Simulation summary

Compound  System  Functional  Remark  ¹⁷O a_iso [MHz]  Smallest-magnitude principal value of the ¹⁷O hyperfine tensor [MHz]  Intermediate-magnitude principal value of the ¹⁷O hyperfine tensor [MHz]  Principal value of A(¹⁷O) with the largest magnitude [MHz]
reduced-density amorphous InGaZnO4 (ρ = 5.53 g cm⁻³)  O atom (neighbours Ga at 1.89 Å (which has 4 O), Zn at 2.07 Å (5 O), In at 2.18 Å (5 O), In at 2.34 Å (6 O); H at 2.25 Å; 2.25 Å from the defect) at interstitial H (charge 0; as H on metal; nearest metals Zn at 1.8 Å, In at 2.4 Å, Zn at 2.5 Å, In at 2.9 Å and Ga at 3.2 Å)  r2SCAN  a learned potential made the glass; this form is never the stable one in HSE06  -49.9  -36.8  -37.0  -75.8